Crystal  Symmetry  System  Functional  Remark  Formation energy [eV]
Ta4NbCN4  P3m1  neutral Ta-on-Nb antisite, 40-atom cell, from the pure elements  GGA-PBEsol  -  -0.04
MgPb3S2Se2  Pmm2  neutral Pb vacancy (site 1 of 3), 32-atom cell, from the pure elements  LDA  doubtful: it includes the strain energy of another functional's geometry  2.66
Ga<sub>2</sub>AlN<sub>2</sub>P  Imm2  neutral vacancy on the Al sublattice (V<sub>Al</sub>), 30-atom simulation cell, with respect to the elemental phases  HSE06  -  3.99
Cs<sub>2</sub>PdH<sub>2</sub>  Pnnm  neutral vacancy on the Cs sublattice (V<sub>Cs</sub>), 30-atom simulation cell, with respect to the elemental phases  LAK  doubtful: it includes the strain energy of another functional's geometry  2.52
Y4Ru3Rh  P4/mmm  neutral Rh-on-Ru antisite (site 1 of 3), 32-atom cell, from the pure elements  GGA-PBEsol  -  -1.23
CaCu<sub>4</sub>Si<sub>3</sub>  P4/mmm  neutral vacancy on the Cu sublattice (V<sub>Cu</sub>), 32-atom simulation cell, with respect to the elemental phases  LDA  doubtful: it includes the strain energy of another functional's geometry  1.39
Y<sub>4</sub>Ge<sub>7</sub>  P2<sub>1</sub>  neutral vacancy on the Ge sublattice (V<sub>Ge</sub>) (site 1 of 4), supercell of 44 atoms, under yttrium-rich conditions  optB88-vdW  doubtful: it includes the strain energy of another functional's geometry  -1.30
Hf<sub>2</sub>VS<sub>3</sub>Se<sub>3</sub>  P1  neutral vacancy on the Se sublattice (v<sub>Se</sub>) (site 2 of 3), 36-atom simulation cell, with respect to the elemental phases  r²SCAN+D3(BJ)  doubtful: it includes the strain energy of another functional's geometry  0.62
La<sub>6</sub>GeAs<sub>3</sub>S<sub>2</sub>  P-1  neutral interstitial S (S<sub>i</sub>), 36-atom simulation cell, with respect to the elemental phases  PET-OMat-S (machine-learned potential)  -  -0.49
Pt5PbSi  P4/mmm  neutral Pt-on-Si antisite, 28-atom cell, from the pure elements  TM  doubtful: it includes the strain energy of another functional's geometry  4.25
ZrNb<sub>2</sub>P  Cmcm  neutral Zr antisite on the Nb site (Zr<sub>Nb</sub>), 24-atom simulation cell, with respect to the elemental phases  r²SCAN+SOC  doubtful: it includes the strain energy of another functional's geometry  0.16
SrNi<sub>6</sub>P<sub>2</sub>  P4/mmm  neutral vacancy on the Ni sublattice (V<sub>Ni</sub>) (12-fold site), 36-atom simulation cell, with respect to the elemental phases  MACE-MPA-0 (machine-learned potential)  -  0.93